Computed values

Q: What does rev-vdW-DF2//r2SCAN+rVV10 give for the ligand transfer F* + Ga(CH3)3 → CH3* + GaF(CH3)2, which hands CH3 to a top Al atom (originally bonded to 3 O and 3 F) on fluorinated α-Al$_{2}$O$_{3}$ (0001) surface with an F coverage of 15.3 nm⁻² (cell area 1.37 nm²) (remark: r2SCAN+rVV10 missed its lab check on barriers)?
A: The activation energy E$_{a}$, referenced to the adsorbed state is 1.60 eV and the transition-state energy relative to the separated reactants is 1.27 eV.

Q: What does HSE06-D3(BJ)//r2SCAN+rVV10 with a CCSD(T) cluster correction give for the reaction CH3* + H* → CH4(g) (recombinative desorption) at two bonded surface atoms (Ge-CH3 and Ge-H) on otherwise H-covered Si(110) (1.25 nm² cell) (remark: r2SCAN+rVV10 missed its lab check on barriers)?
A: The ΔE‡ (from the start of the path) is 2.88 eV and the reverse reaction barrier relative to the adsorbed product state is 1.85 eV.

Q: What does r2SCAN+rVV10 give for the reaction N-H* + SiMe2(NMe2)2 → N-SiMe2(NMe2)* + HNMe2 (SiMe2(NMe2)2 = bis(dimethylamino)dimethylsilane) on AlN(0001) with three NH$_{2}$ and one NH$_{3}$ per four surface Al atoms (supercell area of 1.00 nm²) (remark: this method missed its lab check on barriers; the polar slab has an unscreened field)?
A: The activation energy E$_{a}$ referenced to the adsorbed state is 2.49 eV and the transition-state energy relative to the separated reactants is 1.88 eV.

Q: What does ωB97M-V//r2SCAN+rVV10 give for the reaction CH3(g) + H* → CH4(g) (abstraction by a radical) at a surface Si atom on H-covered 3C-SiC(001)-2×1 (surface supercell of 1.52 nm²) (remark: r2SCAN+rVV10 missed its lab check on barriers)?
A: The E$_{a}$ (relative to the adsorbed state) is 0.33 eV, the transition-state energy relative to the separated reactants is 0.15 eV, the reverse reaction barrier relative to the adsorbed product state is 1.17 eV and the overall reaction barrier, maximum energy rise from any state to a subsequent state, including product desorption is 0.33 eV.

Task: estimate the r2SCAN+rVV10 result for the reaction Si-H* + Ge2H6 → Si-GeH3* + GeH4 on Si(100)-(2×1):H with one H per dimer atom (supercell area of 1.18 nm²) (remark: this method missed its lab check on barriers).
Answer: activation energy E$_{a}$ referenced to the adsorbed state 2.40 eV and transition-state energy relative to the separated reactants 2.05 eV

Task: estimate the HSE06-D3(BJ)//r2SCAN+rVV10 with a ωB97M-V cluster correction result for the reaction O-MoCl4* + GeH4 → O-MoHCl3* + GeH3Cl (ligand swap with a co-reactant; following O-H* + MoCl5 → O-MoCl4* + HCl; the grafted Mo is bonded to one O of the surface) on OH-terminated α-cristobalite SiO$_{2}$(101), 4.9 single SiOH/nm² (surface supercell of 1.63 nm²) (remark: not checked against measurements).
Answer: E$_{a}$ (relative to the adsorbed state) 0.77 eV, transition-state energy relative to the separated reactants 0.59 eV, reverse reaction barrier relative to the adsorbed product state 1.06 eV and overall reaction barrier, maximum energy rise from any state to a subsequent state, including product desorption 0.77 eV

Q: What does HSE06-D3(BJ)//r2SCAN+rVV10 give for the etch step (*N)2(*NH)SiF + CHF3(g) → (*N)2SiF2···*NH(CHF2) (CHF3 adding across the Si-N back bond (to *NH)) on β-Si$_{3}$N$_{4}$(0001) with 6.0 × 10¹⁴ F/cm² and 6.0 × 10¹⁴ NH/cm² (in-plane cell area of 1.50 nm²) (remark: r2SCAN+rVV10 missed its lab check on barriers)?
A: The forward barrier from the adsorbed state is 4.01 eV, the transition-state energy relative to the separated reactants is 3.79 eV, the ΔE‡_rev is 0.69 eV and the overall activation barrier ΔE‡ (largest uphill difference between any state and a subsequent one) is 4.01 eV.

Q: What does r2SCAN+rVV10 give for the ligand transfer F* + BCl3 → Cl* + BFCl2, which hands Cl to a top La atom (originally bonded to 9 F) on LaF$_{3}$ (0001) (cell area 1.33 nm²) (remark: this method missed its lab check on barriers)?
A: The activation energy E$_{a}$, referenced to the adsorbed state is 0.39 eV, the transition-state energy relative to the separated reactants is -0.93 eV, the activation energy of the reverse reaction, measured from the adsorbed products is 0.31 eV and the overall activation energy with desorption included, taken as the largest climb from any state to a later one is 0.56 eV.